Calculated properties

We ran r²SCAN on an O atom (bonded to 2 In and 2 Zn; 3.10 Å from the defect) at interstitial H (charge -1; as H on metal; nearest metals In at 1.8 Å, In at 1.9 Å, Zn at 2.8 Å, Zn at 3.0 Å and Zn at 3.3 Å) in amorphous InGaZnO4 with a low mass density of 5.24 g cm⁻³ (remark: such values missed their lab check; a learned potential made the glass; usually not the lowest form at this charge; includes a lasting rearrangement of the glass) and found that its ¹⁷O quadrupole coupling constant (C_Q) is -3.12 MHz and its electric field gradient asymmetry parameter is 0.47. When a surface Si atom (bonded to 2 Si, and to O of the adsorbate; 0.6 Å below the adsorbate-free surface's top heavy atom) beside reacted MoO2Cl2 (split into ClMoO2 (on Ge and Si) and Cl (on Si)) on (100)-oriented Si0.5Ge0.5 with a bare surface (tilted dimers, p(2×2) superstructure) (coverage 0.82 per nm²) is calculated with PBEsol ΔSCF on r2SCAN+rVV10 geometries (remark: its lab check passed, but had no case like this; one random arrangement of the alloy; other products may be lower), the BE(Si 2p3/2) relative to E_vac of the surface prior to adsorption (single-line experimental calibration) is 105.22 eV and the Si 2p3/2 chemical shift referenced to the substrate's own Si 2p3/2 line is 0.93 eV. When the reaction F* + H* → HF(g) (recombinative desorption) at the two atoms of one dimer (Si-F and Si-H) on Si(001) 2x1 (rest of the surface covered with H) (2.36 nm² cell) is calculated with HSE06-D3(BJ)//r2SCAN+rVV10 (remark: its k-points omit Γ, so the gap may be too wide), the calculated gap between the highest occupied and lowest unoccupied levels of the unreacted thin slab (surface states included) is 2.39 eV, the highest occupied orbital energy E_HOMO of the unreacted slab (vacuum level at zero) is -5.73 eV, the pre-reaction slab LUMO (vs. vacuum) is -3.34 eV, the calculated band gap of the thin slab after the reaction step (surface states included, any gas-phase product removed) is 1.55 eV, the E_HOMO (slab, vs. vacuum, after reaction, any gas product removed) is -5.34 eV and the position of the reacted slab's lowest empty electronic state relative to E_vac after release of any product gas is -3.79 eV. When HfCl4 adsorbed on a full inhibitor layer of acetic acid (bound by AcOH → C2H3O* + O* + ½ H2; 3.9 per nm²), less one molecule per cell, on clean Mo(110) surface (1.54 nm² cell) is calculated with rev-vdW-DF2//r2SCAN+rVV10 (remark: not checked against measurements), the E_ads of the molecule (negative = bound) is -2.20 eV. We ran rev-vdW-DF2 on GeCl4 as a crystalline solid (molecular crystal, space group P21/c, 4 formula units per primitive cell) (remark: this method missed its lab check on differences between like compounds; this functional's sublimation energies depend on the pseudopotentials) and found that its sublimation energy excluding zero-point and thermal contributions is 50.5 kJ/mol, its heat of sublimation at 298 K is 45.5 kJ/mol, its cohesive energy of the crystal relative to unrelaxed molecules is 50.5 kJ/mol and its negative of the monomer deformation energy in the crystal (−E_def) is -0.1 kJ/mol. When gaseous TeH(OEt) (name: ethoxohydridotellurium) is calculated with binary-encounter-Bethe (BEB) theory on Hartree-Fock orbitals with an ωB97M-V threshold (remark: not checked against measurements), the Maxwellian electron-impact ionization rate coefficient at Te = 2 eV is 5.5e-16 m³/s, the Maxwellian electron-impact ionization rate coefficient at Te = 3 eV is 3.5e-15 m³/s, the Maxwellian electron-impact ionization rate coefficient at Te = 5 eV is 1.9e-14 m³/s and the Maxwellian electron-impact ionization rate coefficient at Te = 10 eV is 9e-14 m³/s. When the gas-phase dissociation ReI4⁻ → ReI3⁻ + I is calculated with ωB97M-V//ωB97X-D3(BJ) (remark: not checked against measurements), the energy of dissociation at 0 K is 2.56 eV. We ran HSE on the B-B pair (BAl–BAl) in AlN (in its lowest form at each charge) (remark: not checked against measurements) and found that its formation enthalpy change ΔHf of the defect (q = +1, EF = E_VBM) at -1.5% hydrostatic volumetric strain is -297 meV, its formation enthalpy change ΔHf of the defect (q = +1, EF = E_VBM) at +1.5% hydrostatic volumetric strain is 285 meV, its strain-induced shift in formation energy under -2% in-plane biaxial strain on (001), q = +1, EF = E_VBM is -723 meV, its strain-induced shift in formation energy under +2% in-plane biaxial strain on (001), q = +1, EF = E_VBM is 640 meV, its change in defect formation energy at -1% strain under uniaxial stress along [100] for charge state +1, most favorable orientation, Fermi level at the VBM is -191 meV and its change in defect formation energy at +1% strain under uniaxial stress along [100] for charge state +1, most favorable orientation, Fermi level at the VBM is 66 meV. We ran PBEsol ΔSCF on r2SCAN+rVV10 geometries on a Hf atom (in Cl2HHfO2; bonded to 2 O and 2 Cl, and to 2 O of the surface) of the adsorbed product of the step O-HfCl3* + H2O2 → O-HfCl2(OOH)* + HCl (earlier: HfCl4 binds at O-H and loses Cl as HCl) on α-cristobalite SiO2(101) with 4.9 Q³ silanols/nm² (coverage 0.61 per nm²) (remark: not checked against measurements; the product may have lower forms; less sure for a transition metal in a compound) and found that its ΔEB(Hf 4f7/2) relative to Hf bound to 4 Cl in HfCl4(g) is -1.10 eV. When a Co substitutional on Ga (CoGa) in GaAs (charge -1, 3 unpaired electrons, no free-carrier scattering, 1e20 defects/cm³) is calculated with HSE06 (partly with r2SCAN force constants) + T-matrix and Boltzmann transport (remark: the same calculation in r2SCAN missed its lab check on dopants that give free carriers; the defect's scattering is probably a little low; leaves out scattering by the defect's spin or reorientation; the change in the bonds probably reaches beyond the atoms calculated), the average phonon-defect relaxation rate 1/τ at 0.5 THz, force-constant change only is 0.011 ns⁻¹, the average phonon-defect relaxation rate 1/τ at 1 THz, force-constant change only is 0.21 ns⁻¹, the average phonon-defect relaxation rate 1/τ at 1.5 THz, force-constant change only is 1.4 ns⁻¹, the average phonon-defect relaxation rate 1/τ at 2 THz, force-constant change only is 7.3 ns⁻¹, the average phonon-defect relaxation rate 1/τ at 3 THz, force-constant change only is 5.3 ns⁻¹ and the average phonon-defect relaxation rate 1/τ at 4 THz, force-constant change only is 2.7 ns⁻¹. We ran optB88-vdW//r2SCAN+rVV10 on the reaction [C5H9O2]* + Hf(NMe2)4 → NMe2* + [C5H9O2]Hf(NMe2)3 (Hf(NMe2)4 = tetrakis(dimethylamido)hafnium) at a full inhibitor layer of pivalic acid (bound by tBuCOOH + NH2* → C5H9O2* + NH3; 3.4 per nm²) on amorphous Si3N4 with 4.3 NH2 and 4.3 NH per nm² (1.16 nm² cell) (remark: not checked against measurements; from a constrained structure, not a true saddle; its edge-sharing tetrahedra may be unusually reactive; one patch of a glass that a learned potential made; other bonds change too; the slab has a lower form) and found that its transition-state energy referenced to the reactants at infinite separation is 4.88 eV and its activation energy from the adsorbed state is 5.77 eV. We ran DFT-LDA on rutile-structured TiO2 ((101) film strained 50% of the way to the lattice of RuO2, space group P21/c, the ideal rutile cell's axes) (remark: the same calculation in r2SCAN+rVV10 missed its lab check; r2SCAN+rVV10 missed a lab check of how strain shifts anatase's soft mode; undoped rutile TiO2 comes out much too soft) and found that its soft TO mode frequency for E ∥ a is 129 cm^-1, its frequency of the soft mode polarized along b is 146 cm^-1, its ω_soft (E ∥ c) is 129 cm^-1, its Δε_soft/ε_ion along a is 0.70, its relative contribution of the soft mode to the lattice dielectric constant along b is 0.95 and its relative weight of the soft mode in the phonon part of the permittivity (E ∥ c) is 0.37. When gaseous IrI4⁻ (triplet, anion of: iridium tetraiodide) is calculated with B2GP-PLYP-D3(BJ)//ωB97X-D3(BJ) (remark: a ground state's spin is unsure), the singlet–triplet electronic energy gap (ES − ET) is -0.05 eV. When the WN/o-HfO2/WN stack in short circuit ((001)-oriented Pca2_1 film, N-terminated (0001) electrodes) (8 cation planes thick, NiAs-type WN strained to fit the film, abrupt single-domain model, polarization counted from cubic fluorite) is calculated with LDA on r2SCAN+rVV10 geometries (remark: not checked against measurements; the electrode is strained by up to 6.7%; an electrode reconstructed), the out-of-plane internal field E_int in the film (positive if parallel to the polarization) is 13.6 MV/cm. When the Ru(C2H5)(CO)/Ru(0001) adsorption system is calculated with RPBE//rev-vdW-DF2 (remark: the same calculation in rev-vdW-DF2 missed its lab check; some starts fell apart, so it may be short-lived), the formation energy w.r.t. Ru(s) + CH4(g) + H2O(g) + H2(g) is 3.83 eV. When auricupride (AuCu3) is calculated with RPBE, the lattice constant a is 3.8224 Å. Experiment gives it a = 3.748 Å (L1_2, 298 K). When the reaction CoH(PF3)4(g) + AlH3(N(CH3)3)(g) → CoAl(s) + N(CH3)3(g) + 4 PF3(g) + 2 H2(g) is calculated with r2SCAN+rVV10//rev-vdW-DF2 (remark: this method missed its lab check, putting depositions too far uphill), the ΔE_rxn (electronic) is 1.81 eV, the Gibbs free energy of reaction at 200 °C and 1 bar partial pressure of each gas is -1.96 eV, the Gibbs free energy of reaction at 300 °C and 1 bar partial pressure of each gas is -2.67 eV and the Gibbs free energy of reaction at 400 °C and 1 bar partial pressure of each gas is -3.38 eV. We ran HSE06 ΔSCF on r2SCAN+rVV10 geometries on a surface Al atom (bonded to 3 O, and to Cl of the adsorbate; 0.4 Å above the adsorbate-free surface's top heavy atom; one of 3 alike) beside intact adsorbed HfCl4 on bare, unpassivated (0001) surface of the α polymorph of Al2O3 (coverage 0.73 per nm²) (remark: its lab check passed, but had no case like this; its calibration, in a metal, may not carry over; at best metastable, as a reacted form is lower) and found that its BE(Al 2p3/2) relative to E_vac of the surface prior to adsorption (single-line experimental calibration) is 79.05 eV. We ran r2SCAN ΔSCF on r2SCAN+rVV10 geometries on a surface Ru atom (bonded to 6 Al and 4 Ru, and to Cl of the adsorbate; 0.1 Å above the adsorbate-free surface's top heavy atom) beside intact adsorbed SiMe3Cl on clean RuAl(110) (coverage 1.00 per nm²) (remark: its lab check passed, but had no case like this; its calibration, in a metal, may not carry over; at best metastable, as a reacted form is lower) and found that its Fermi-referenced Ru 3d5/2 XPS binding energy calibrated to a single measured peak is 278.71 eV. We ran LAK + Landauer transport on chlorine incorporated on the silicon sublattice at the [1-10]-axis (112) symmetric tilt grain boundary of C11b-phase MoSi2 (2.44 solute atoms per nm²) (remark: the same calculation in r2SCAN missed its lab check on pure metals' clean boundaries; may not be converged; sensitive to the cell, as the crystal has few channels) and found that its impurity-induced excess boundary resistance (resistance × area) is 0.8 fΩ m², its area-specific resistance is 17.1 fΩ m², its mean electron reflectance is 66.6 % and its Landauer conductance per unit area is 0.03886 ×10¹⁵ S/m². When the gas-phase reaction WF2Cl4 → WFCl4 + F is calculated with CCSD(T)//PBE0-D3(BJ), the bond dissociation energy at 298 K (as an enthalpy) is 376.0 kJ/mol. When a freestanding [2-1-10]-oriented nanowire, 0.48 nm in diameter, of TaSi2 (space group P6222, hexagonal) (6 atoms per repeat, as Ta2Si4, 300 K, current along the wire) is calculated with RPBE on rescaled r2SCAN geometries (remark: not checked against measurements; partly reconstructed from the ideal cut; gapped, so only thermal carriers conduct and the value is very unsure), the conductance in the ballistic limit is 0.449 G₀, the ballistic conductance per unit cross-sectional area is 0.188 ×10¹⁵ S/m², the ballistic G/A as a fraction of the bulk value is 0.510 and the conductivity normalised by its bulk value at the same constant τ is 0.470. When a neutral Li atom interacting with a neutral Se atom in vacuum (lowest electronic state found, positive if the Se end is positive) is calculated with scalar-relativistic r2SCAN, the dipole moment at a separation of 0.8 Å is 1.13 D, the dipole moment at a separation of 0.9 Å is 0.30 D, the dipole moment at a separation of 1 Å is -1.19 D, the dipole moment at a separation of 1.1 Å is -2.57 D, the dipole moment at a separation of 1.2 Å is -3.06 D and the dipole moment at a separation of 1.3 Å is -3.29 D. We ran r2SCAN-D4/SMD//B3LYP-D4 on HF2⁻-mediated Ga–O bond scission in the Ga2O3 model cluster Ga(OH)F(H2O)-OGa(OH)2(H2O) in water (3 further explicit waters, etchant at 1 mol/L, a path on which the metal first binds the new group) (remark: this method missed its lab check; the metal has fewer neighbors than in many solids, so may react far more easily than its film; the metal may hold too few waters; ωB97M-V's barriers on metals are below measured ones; forms with a further bridge, which can be much lower, were left out) and found that its largest free energy barrier at 25 °C measured from the reactants or any preceding minimum is 32.1 kJ/mol and its log10 of the Eyring rate constant per bond (s⁻¹) at 25 °C and 1 M etchant is 7.2.